Calculated properties

Formula & Case & Method & Remark & Result \\
\hline
reaction [La(C$_2$O$_4$)(H$_2$O)$_7$]⁺ ⇌ [La(C$_2$O$_4$)(OH)(H$_2$O)$_5$] + H$_2$O + H⁺ in aqueous solution & ligand, in any protonation state: oxalate & ωB97M-V/SMD//B3LYP-D4 with no outer waters and a literature proton hydration energy & this method missed its lab check; the method's mean absolute error on like measurements is 4.1 log units & negative base-10 logarithm of the acid dissociation constant at 25 °C 13.1; standard reaction free energy ΔG° at 25 °C 75.0 kJ mol⁻¹ \\
formation of neutral [Mg(C$_4$H$_4$O$_6$)(H$_2$O)$_5$] and H⁺ from the [Mg(C$_4$H$_5$O$_6$)(H$_2$O)$_5$]⁺ cation in water & ligand, in any protonation state: L-tartrate & ωB97M-V/SMD//B3LYP-D4 with 12 explicit outer waters & this method missed its lab check; the method's mean absolute error on like measurements is 1.6 log units & negative base-10 logarithm of the acid dissociation constant at 25 °C -0.9; standard reaction free energy ΔG° at 25 °C -5.1 kJ mol⁻¹ \\
formation of neutral [Ba(OH)$_2$(H$_2$O)$_6$] and H⁺ from the [Ba(OH)(H$_2$O)$_7$]⁺ cation in water & - & PBE0-D3(BJ)/SMD//B3LYP-D4 with 12 explicit outer waters & the same calculation in ωB97M-V/SMD missed its lab check; the method's mean absolute error on like measurements is 2.2 log units & negative base-10 logarithm of the acid dissociation constant at 25 °C 14.7 \\
ionization equilibrium Y(C$_2$H$_5$O$_7$P$_2$)(H$_2$O)$_6$ ⇄ H⁺ + Y(C$_2$H$_4$O$_7$P$_2$)(H$_2$O)$_4$⁻ + 2 H$_2$O in aqueous medium & ligand, in any protonation state: 1-hydroxyethane-1,1-diphosphonate & r2SCAN-D4/SMD//B3LYP-D4 with no outer waters and a literature proton hydration energy & the same calculation in ωB97M-V/SMD missed its lab check; the method's mean absolute error on like measurements is 4.0 log units & negative base-10 logarithm of the acid dissociation constant at 25 °C 7.8 \\
the aqueous equilibrium [Ag(NO3)(H2O)3] ⇌ [Ag(NO3)(OH)]⁻ + 2 H2O + H⁺ & ligand, in any protonation state: nitrate & LC-ωPBE-D3(BJ)/SMD//B3LYP-D4 with no outer waters and a literature proton hydration energy & the same calculation in ωB97M-V/SMD missed its lab check; the method's mean absolute error on like measurements is 4.1 log units & negative base-10 logarithm of the acid dissociation constant at 25 °C 10.7 \\
acid dissociation [Ti(C$_2$O$_4$)$_2$(H$_2$O)$_3$] ⇌ [Ti(C$_2$O$_4$)$_2$(OH)(H$_2$O)]⁻ + H$_2$O + H⁺ in aqueous solution & ligand, in any protonation state: oxalate & r2SCAN-D4/SMD//B3LYP-D4 with no outer waters and a literature proton hydration energy & the same calculation in ωB97M-V/SMD missed its lab check; the method's mean absolute error on like measurements is 4.0 log units & negative base-10 logarithm of the acid dissociation constant at 25 °C -9.1 \\
[Cr(CH$_3$N$_5$)(OH)(H$_2$O)$_4$]²⁺(aq) ⇌ [Cr(CH$_3$N$_5$)(OH)$_2$(H$_2$O)$_3$]⁺(aq) + H⁺(aq) & ligand, in any protonation state: 5-aminotetrazolate & ωB97M-V/C-PCM//B3LYP-D4 with no outer waters and a literature proton hydration energy & the same calculation in ωB97M-V/SMD missed its lab check & negative base-10 logarithm of the acid dissociation constant at 25 °C -2.0 \\
reaction [Pb(C$_2$H$_3$O$_2$)(H$_2$O)$_3$]⁺ ⇌ [Pb(C$_2$H$_3$O$_2$)(OH)(H$_2$O)] + H$_2$O + H⁺ in aqueous solution & ligand, in any protonation state: acetate & PBE0-D3(BJ)/SMD//B3LYP-D4 with 12 explicit outer waters & the same calculation in ωB97M-V/SMD missed its lab check; the method's mean absolute error on like measurements is 2.2 log units & negative base-10 logarithm of the acid dissociation constant at 25 °C 5.6 \\
H⁺ dissociation from aqueous [Te(C$_6$H$_5$O$_7$)(OH)$_4$]⁻ to form [TeO(C$_6$H$_5$O$_7$)(OH)$_3$]²⁻ & ligand, in any protonation state: citrate & ωB97M-V/SMD//B3LYP-D4 with no outer waters and a literature proton hydration energy & this method missed its lab check; the method's mean absolute error on like measurements is 4.1 log units & negative base-10 logarithm of the acid dissociation constant at 25 °C 1.7; standard reaction free energy ΔG° at 25 °C 9.6 kJ mol⁻¹ \\
[Sc(C$_2$HO$_4$)(H$_2$O)$_5$]²⁺(aq) ⇌ [Sc(C$_2$O$_4$)(H$_2$O)$_5$]⁺(aq) + H⁺(aq) & ligand, in any protonation state: oxalate & PBE0-D3(BJ)/SMD//B3LYP-D4 with 12 explicit outer waters & the same calculation in ωB97M-V/SMD missed its lab check; the method's mean absolute error on like measurements is 2.2 log units & negative base-10 logarithm of the acid dissociation constant at 25 °C -4.5 \\
the aqueous equilibrium [GeCl(H2O)2]⁺ ⇌ [GeCl(OH)(H2O)] + H⁺ & - & ωB97M-V/SMD//B3LYP-D4 with 12 explicit outer waters & this method missed its lab check; the method's mean absolute error on like measurements is 1.6 log units & negative base-10 logarithm of the acid dissociation constant at 25 °C 1.3; standard reaction free energy ΔG° at 25 °C 7.2 kJ mol⁻¹ \\
loss of H⁺ and 2 H$_2$O from [Ba(C$_6$H$_5$O$_2$)(H$_2$O)$_8$]⁺ in water to give [Ba(C$_6$H$_4$O$_2$)(H$_2$O)$_6$] & ligand, in any protonation state: catecholate & PBE0-D3(BJ)/SMD//B3LYP-D4 with no outer waters and a literature proton hydration energy & the same calculation in ωB97M-V/SMD missed its lab check; the method's mean absolute error on like measurements is 4.1 log units & negative base-10 logarithm of the acid dissociation constant at 25 °C 11.7 \\
formation of neutral [Pd(SO$_4$)(H$_2$O)$_3$] and H⁺ from the [Pd(HSO$_4$)(H$_2$O)$_3$]⁺ cation in water & ligand, in any protonation state: sulfate & ωB97M-V/SMD//B3LYP-D4 with no outer waters and a literature proton hydration energy & this method missed its lab check; the method's mean absolute error on like measurements is 4.1 log units & negative base-10 logarithm of the acid dissociation constant at 25 °C -7.8; standard reaction free energy ΔG° at 25 °C -44.7 kJ mol⁻¹ \\
solution-phase equilibrium [La(C$_2$H$_4$NO$_2$)(H$_2$O)$_8$]²⁺ ⇌ [La(C$_2$H$_4$NO$_2$)(OH)(H$_2$O)$_6$]⁺ + H⁺ + H$_2$O (solvent: water) & ligand, in any protonation state: glycinate & ωB97M-V/SMD//B3LYP-D4 with 12 explicit outer waters & this method missed its lab check; the method's mean absolute error on like measurements is 1.6 log units & negative base-10 logarithm of the acid dissociation constant at 25 °C 11.3; standard reaction free energy ΔG° at 25 °C 64.6 kJ mol⁻¹ \\
aqueous equilibrium [Y(NH$_2$OH)(H$_2$O)$_7$]³⁺ ⇌ [Y(NH$_2$O)(H$_2$O)$_6$]²⁺ + H$_2$O + H⁺ & ligand, in any protonation state: hydroxylamine & PBE0-D3(BJ)/SMD//B3LYP-D4 with 12 explicit outer waters & the same calculation in ωB97M-V/SMD missed its lab check; the method's mean absolute error on like measurements is 2.2 log units & negative base-10 logarithm of the acid dissociation constant at 25 °C 5.0 \\
the aqueous equilibrium [Ti(NH3)(H2O)5]³⁺ ⇌ [Ti(NH3)(OH)(H2O)4]²⁺ + H⁺ & - & PBE0-D3(BJ)/SMD//B3LYP-D4 with no outer waters and a literature proton hydration energy & the same calculation in ωB97M-V/SMD missed its lab check; the method's mean absolute error on like measurements is 4.1 log units & negative base-10 logarithm of the acid dissociation constant at 25 °C -5.0 \\
aqueous equilibrium [Pb(C2H5O7P2)(H2O)3]⁻ ⇌ [Pb(C2H4O7P2)(H2O)]²⁻ + 2 H2O + H⁺ & ligand, in any protonation state: 1-hydroxyethane-1,1-diphosphonate & PBE0-D3(BJ)/SMD//B3LYP-D4 with no outer waters and a literature proton hydration energy & the same calculation in ωB97M-V/SMD missed its lab check; the method's mean absolute error on like measurements is 4.1 log units & negative base-10 logarithm of the acid dissociation constant at 25 °C 6.3 \\
the aqueous equilibrium [Co(CH2N5)(H2O)5]²⁺ ⇌ [Co(CH2N5)(OH)(H2O)4]⁺ + H⁺ & ligand, in any protonation state: 5-aminotetrazolate & LC-ωPBE-D3(BJ)/SMD//B3LYP-D4 with no outer waters and a literature proton hydration energy & the same calculation in ωB97M-V/SMD missed its lab check; the method's mean absolute error on like measurements is 4.1 log units; a ligand is largely a radical, so the oxidation state is only formal; a structure keeps a stray imaginary mode & negative base-10 logarithm of the acid dissociation constant at 25 °C 6.5 \\
formation of neutral [Sr(C$_5$H$_7$O$_2$)(OH)(H$_2$O)$_5$] and H⁺ from the [Sr(C$_5$H$_7$O$_2$)(H$_2$O)$_6$]⁺ cation in water & ligand, in any protonation state: acetylacetonate & r2SCAN-D4/SMD//B3LYP-D4 with no outer waters and a literature proton hydration energy & the same calculation in ωB97M-V/SMD missed its lab check; the method's mean absolute error on like measurements is 4.0 log units & negative base-10 logarithm of the acid dissociation constant at 25 °C 17.2 \\
formation of neutral [Pb(H$_3$SiO$_4$)(OH)(H$_2$O)$_2$] and H⁺ from the [Pb(H$_3$SiO$_4$)(H$_2$O)$_3$]⁺ cation in water & ligand, in any protonation state: silicate & PBE0-D3(BJ)/SMD//B3LYP-D4 with 12 explicit outer waters & the same calculation in ωB97M-V/SMD missed its lab check; the method's mean absolute error on like measurements is 2.2 log units & negative base-10 logarithm of the acid dissociation constant at 25 °C 6.3 \\
[Ce(C$_2$HO$_4$)(H$_2$O)$_7$]²⁺(aq) ⇌ [Ce(C$_2$O$_4$)(H$_2$O)$_7$]⁺(aq) + H⁺(aq) & ligand, in any protonation state: oxalate & ωB97M-V/SMD//B3LYP-D4 with 12 explicit outer waters & this method missed its lab check; the method's mean absolute error on like measurements is 1.6 log units & negative base-10 logarithm of the acid dissociation constant at 25 °C 0.5; standard reaction free energy ΔG° at 25 °C 3.1 kJ mol⁻¹ \\
formation of neutral [Au(C$_2$H$_3$N$_3$)(OH)] and H⁺ from the [Au(C$_2$H$_3$N$_3$)(H$_2$O)]⁺ cation in water & ligand, in any protonation state: 1,2,4-triazole & ωB97M-V/SMD//B3LYP-D4 with 12 explicit outer waters & this method missed its lab check; the method's mean absolute error on like measurements is 1.6 log units & negative base-10 logarithm of the acid dissociation constant at 25 °C 5.0; standard reaction free energy ΔG° at 25 °C 28.8 kJ mol⁻¹ \\
reaction [Sn(NO$_3$)(H$_2$O)$_3$]⁺ ⇌ [Sn(NO$_3$)(OH)(H$_2$O)] + H$_2$O + H⁺ in aqueous solution & ligand, in any protonation state: nitrate & r2SCAN-D4/SMD//B3LYP-D4 with 12 explicit outer waters & the same calculation in ωB97M-V/SMD missed its lab check; the method's mean absolute error on like measurements is 2.6 log units; a species may have a lower form & negative base-10 logarithm of the acid dissociation constant at 25 °C 1.4 \\
the aqueous equilibrium [Co(C3H4N2)(H2O)5]³⁺ ⇌ [Co(C3H4N2)(OH)(H2O)4]²⁺ + H⁺ & ligand, in any protonation state: imidazole & ωB97M-V/SMD//B3LYP-D4 with 12 explicit outer waters plus a DLPNO-CCSD(T) correction found without them & the same calculation in ωB97M-V/SMD missed its lab check; the method's mean absolute error on like measurements is 1.9 log units; a species may have a lower form & negative base-10 logarithm of the acid dissociation constant at 25 °C 2.5 \\